First-principles data

Calculations on the (11-20) MoN surface [P6_3/mmc] (4.2-Å-thick slab) with PBE (remark: doubtful: it includes the strain energy of another functional's geometry) yield a surface energy σ of 2.43 J m⁻².
Calculations on the (11-20) TaTiSi2 surface [P-6m2] (8.7-Å-thick slab) with PBEsol yield a surface energy σ of 2.12 J m⁻².
With PBEsol, we obtain for the (001) B20 RhGe surface (9.7-Å-thick slab) a surface energy σ of 1.35 J m⁻².
With WC, we obtain for the (100) VScSi2 surface [Pmn2_1] (7.2-Å-thick slab) (remark: doubtful: it includes the strain energy of another functional's geometry) a surface energy σ of 1.90 J m⁻².
With PET-OMat-S (machine-learned potential), we obtain for the (100) TiHfGeSi3 surface [C2] (8.6-Å-thick slab) a surface energy σ of 1.52 J m⁻².
Calculations on the (110) RuFe surface [P4/mmm] (5.4-Å-thick slab) with MACE-MPA-0 (machine-learned potential) yield a surface energy σ of 2.35 J m⁻².
With PET-OMat-S (machine-learned potential), we obtain for the (111) Ga2Au surface [Fm-3m] (14.3-Å-thick slab) a surface energy σ of 0.51 J m⁻².
Calculations on the (10-11) surface of TiO2 [P3121] (3.9 Å film) with PBEsol yield a surface energy σ of 0.54 J m⁻². As measured, TiO2 (rutile, P42/mnm) has a mean surface energy of 2.2 J/m² (calorimetry).
With PET-MAD-S 1.6 (machine-learned potential), we obtain for the (100) surface of Sc2InN3 [C2/m] (14.4 Å film) a surface energy σ of 2.41 J m⁻².
With LDA, we obtain for the (001) ordered Mg0.5Zn0.5O surface [I4_1/amd] (6.4-Å-thick slab) (remark: doubtful: it includes the strain energy of another functional's geometry) a surface energy σ of 1.25 J m⁻².
Calculations on the (11-20) surface of ZrNbCN [R3m] (9.6 Å film) with r2SCAN (remark: doubtful: it includes the strain energy of another functional's geometry) yield a surface energy σ of 2.83 J m⁻².
With MACE-MPA-0+D3(BJ) (machine-learned potential), we obtain for the (100) surface of La2Si3N4O3 [P-421m] (3.9 Å film) a surface energy σ of 1.83 J m⁻².
With SevenNet-l3i5 (machine-learned potential), we obtain for a (100) slab of cassiterite (SnO2) (9.7-Å-thick slab) a surface energy σ of 1.09 J m⁻².
With PBEsol, we obtain for the (100) WTiO4 surface [I-4m2] (7.8-Å-thick slab) a surface energy σ of 1.01 J m⁻².
With PBE, we obtain for the (0001) Nb3Te4 surface [P6_3/m] (9.1-Å-thick slab) a surface energy σ of 0.81 J m⁻².
With PW91, we obtain for the (010) ZnMg2Si3N6 surface [Cm] (9.2-Å-thick slab) (remark: doubtful: it includes the strain energy of another functional's geometry) a surface energy σ of 0.97 J m⁻².
Calculations on the (110) PdPtFe2 surface [Pmmm] (6.5-Å-thick slab) with SevenNet-0 (machine-learned potential) yield a surface energy σ of 1.46 J m⁻².
Calculations on the (110) B1 ScN surface (8.0-Å-thick slab) with SevenNet-l3i5 (machine-learned potential) yield a surface energy σ of 2.62 J m⁻².
Calculations on the (11-20) GeC surface [R-3m] (9.8-Å-thick slab) with r2SCAN (remark: doubtful: it includes the strain energy of another functional's geometry) yield a surface energy σ of 1.62 J m⁻².
Calculations on the (110) delta′-Ti2N surface (10.2-Å-thick slab) with PET-MAD-S 1.6 (machine-learned potential) yield a surface energy σ of 3.06 J m⁻².
With LDA, we obtain for the (10-10) Pb3SeTe2 surface [P-3m1] (7.9-Å-thick slab) (remark: doubtful: it includes the strain energy of another functional's geometry) a surface energy σ of 0.47 J m⁻².
With r2SCAN, we obtain for the (11-20) V2ZrCN2 surface [P3m1] (6.1-Å-thick slab) a surface energy σ of 2.26 J m⁻².
Calculations on the (100) surface of Sc3Ga2N5 [C2/m] (18.0 Å film) with PW91 (remark: doubtful: it includes the strain energy of another functional's geometry) yield a surface energy σ of 2.68 J m⁻².
Calculations on the (111) surface of Nb [Im-3m] (4.8 Å film) with PBEsol yield a surface energy σ of 2.66 J m⁻². In experiments on Nb (Im-3m), the mean surface energy is 2.1 J/m² (high temperature, printed temperature unit doubtful).